{"compound": "gaseous MoCl4(PMe3)2⁻", "system": "quartet, anion of: tetrachlorobis(trimethylphosphine)molybdenum", "method": "ωB97X-D3(BJ)", "max. bond angle Cl-Mo-P [degrees]": 93, "P–Mo–P angle [degrees]": 176}
{"compound": "monoclinic hafnium oxide", "system": "complex of an O vacancy defect and a Mg-on-Hf substitution, charge 0, on the O site with 3 Hf at 2.04 to 2.14 Å, atom: O with 2 Hf at 2.01 to 2.09 Å and 1 Mg at 2.05 Å, 2.1 Å from the defect", "method": "r2SCAN ΔSCF", "remark": "such values missed their lab check", "ΔE_B(O 1s) relative to the same site in the perfect lattice [eV]": -0.57, "O 1s binding energy minus its site-averaged value in the defect-free lattice [eV]": -0.82, "O 1s BE shift due to initial-state effects, relative to the same lattice site in the pristine bulk [eV]": -0.58, "final-state term of the O 1s CLS (referenced to the equivalent site in the defect-free bulk) [eV]": 0.01}
{"compound": "4H-silicon carbide", "system": "complex of an O interstitial and an O interstitial, 4H polytype, charge -1, spin 1/2, about C1 symmetry, nucleus: C with 4 Si at 1.86 to 1.90 Å, 2.92 Å from the atom with the most spin", "method": "PBEsol on HSE06 geometries", "remark": "this charge is never the stable one", "carbon-13 contact hyperfine coupling [MHz]": 7.98, "axial component b of the carbon-13 hyperfine tensor (A∥ = a + 2b) [MHz]": 3.46, "∫(ρ↑ − ρ↓) dV over the atom's Voronoi cell [electrons]": 0.031}
{"compound": "amorphous In-Ga-O with In:Ga = 3:1", "system": "Ga atom (bonded to 4 O; 3.00 Å from the defect) at an O vacancy (charge 0; the missing O was bonded to 2 In and 1 Ga; nearest metals Ga at 1.6 Å, In at 2.2 Å, In at 2.6 Å, Ga at 3.0 Å and In at 3.6 Å)", "method": "r²SCAN", "remark": "such values missed their lab check; a learned potential made the glass; the sign means little, as η is near 1", "C_Q(⁷¹Ga) [MHz]": 11.0, "quadrupolar asymmetry parameter η_Q": 0.90}
{"compound": "vacancy-compensated La-doped Pca2₁ Hf0.5Zr0.5O2, La on 6.25% of cation sites and vacancies on 1.56% of O sites", "system": "(111) film, -3% biaxial strain, Hf15Zr15La2O63 SQS cell, single domain, axis 1 = long axis, axis 3 ∥ P (fluorite reference)", "method": "LDA", "remark": "not checked against measurements", "e33 piezoelectric coefficient [C/m2]": -2.76, "e31 piezoelectric coefficient [C/m2]": -0.09, "e32 piezoelectric coefficient [C/m2]": -2.29, "e15 piezoelectric coefficient [C/m2]": 0.16, "e24 piezoelectric coefficient [C/m2]": 0.98}
{"compound": "Au on free-standing pristine 1L h-BN under +4% biaxial strain (tensile)", "method": "rev-vdW-DF2 on r2SCAN+rVV10 geometries", "remark": "the same calculation in r2SCAN+rVV10 missed its lab check", "E_ads at the most favorable site, referenced to the isolated atom, positive for binding [eV]": 0.44, "energy at the top of the pass-through barrier, relative to the atom far from the sheet [eV]": 6.68}
{"compound": "the reaction N2H4* → 2 NH2* on Mo(110) precovered with 1.7 (CH3)3CN per nm²", "system": "1.75 nm² cell", "method": "optB88-vdW//rev-vdW-DF2", "remark": "the same calculation in rev-vdW-DF2 missed its lab check on clean surfaces' barriers; any barrier to entering the layer is left out", "transition-state energy referenced to the vapor-phase reactant [eV]": -1.44}
{"compound": "bulk ScF3 crystal", "space_group": "Pm-3m", "system": "etch reaction ScF3(s) + HNMe2(g) → ScF2(NMe2)(g) + HF(g)", "method": "RPBE//r2SCAN+rVV10", "remark": "only r2SCAN+rVV10 has a lab check's verdict", "overall reaction energy, normalized per atom removed [eV]": 3.71}
{"compound": "gaseous MoCp2H2", "system": "name: bis(cyclopentadienyl)dihydridomolybdenum", "method": "ωB97X-D3(BJ)", "shortest distance from the central molybdenum atom to a ligand carbon atom [angstrom]": 2.224, "longest Mo–C distance from the central atom to a ligand [angstrom]": 2.314, "Mo–H distance (center to ligand) [angstrom]": 1.672, "cyclopentadienyl–molybdenum–cyclopentadienyl angle [degrees]": 152, "Cp–Mo–H bond angle [degrees]": 101, "H–Mo–H angle [degrees]": 75}
{"compound": "one Sc atom on substrate-free graphene with a V_6 hole (one C6 ring removed) and one H attached to each of its 6 rim atoms", "method": "RPBE on r2SCAN+rVV10 geometries", "remark": "not checked against measurements", "penetration barrier through the sheet from the landing site [eV]": 1.01}
{"compound": "aluminum nitride (AlN)", "system": "complex of a N self-interstitial and a Ge-on-Al substitution, charge 0, atom: N with 1 N at 1.47 Å, 1 Ge at 1.75 Å and 3 Al at 2.03 to 2.12 Å, part of the defect", "method": "PBEsol ΔSCF on r2SCAN geometries", "remark": "such values missed their lab check", "ΔE_B(N 1s) relative to the perfect crystal [eV]": 0.88}
{"compound": "disilicon dinitride oxide (Si2N2O)", "space_group": "Cmc2_1, orthorhombic", "system": "complex of a Si vacancy defect and a F-on-O substitution, lowest-energy configuration for each charge state", "method": "HSE06", "remark": "the supercell may bias an open shell's anisotropy; not checked against measurements", "biaxial strain coefficient of the formation energy ((001) plane, tensile strain positive) in charge state -2, Fermi energy at the valence-band maximum [meV/%]": -194, "formation energy strain slope, uniaxial tension ∥ [100], q = -2, E_F − E_VBM = 0 [meV/%]": -90}